formula & space group & system & theory & remark & result \\
\hline
ZrPbO$_3$ & Pm-3m & in the PbTiO$_3$ lattice & LDA & - & orientationally averaged effective hole mass (harmonic average) 0.379 m_e \\
CsLiPb2Cl6 & P4/mmm & - & LAK & - & orientationally averaged effective hole mass (harmonic average) 0.198 m_e \\
ScInGa2O6 & R3 & +1.5% shear strain between [1-100] and [11-20] & GGA-PBEsol & doubtful & orientationally averaged effective hole mass (harmonic average) 1.716 m_e \\
CrLiCsO$_4$ & F-43m & (111) in-plane biaxial strain of +3% & r2SCAN+rVV10 & doubtful & orientationally averaged effective hole mass (harmonic average) 2.583 m_e \\
MnCsCl$_3$ & R-3m & - & r²SCAN & not the ground state; doubtful & orientationally averaged effective hole mass (harmonic average) 1.462 m_e \\
ZnCdTe$_2$ & P3m1 & under biaxial strain of +1.6% in the (0001) plane, other dimensions fixed & GGA-PBE & - & orientationally averaged effective hole mass (harmonic average) 0.160 m_e; energy relative to the unstrained structure 4.134 meV/atom; mean biaxial stress (tension positive) 1.284 GPa \\
La$_{2}$O$_{7}$ScTa & Cmmm, orthorhombic & same cell size and shape as La$_{2}$LuTaO$_{7}$ & r²SCAN & doubtful & orientationally averaged effective hole mass (harmonic average) 1.409 m_e \\
pyrochlore Sn$_2$Bi$_2$O$_7$ & Fd-3m & (001) in-plane biaxial strain of +4.5% & GGA-PBEsol & doubtful & orientationally averaged effective hole mass (harmonic average) 0.930 m_e \\
Zn$_3$MgO$_4$ & P3m1 & (0001) in-plane biaxial strain of -1% & LDA & - & orientationally averaged effective hole mass (harmonic average) 0.624 m_e; energy relative to the unstrained structure 1.630 meV/atom; mean biaxial stress (tension positive) -2.315 GPa \\
LiNaP$_2$Se$_4$ & Cm & in the NaLiAs$_2$Se$_4$ lattice & GGA-PBEsol & - & orientationally averaged effective hole mass (harmonic average) 0.144 m_e \\
TiHfSr$_2$O$_6$ & P4/mmm & - & GLLB-SC & doubtful & orientationally averaged effective hole mass (harmonic average) 1.397 m_e \\
rock salt MgS & Fm-3m & (111) in-plane biaxial strain of +1.5% & TASK & - & orientationally averaged effective hole mass (harmonic average) 0.579 m_e \\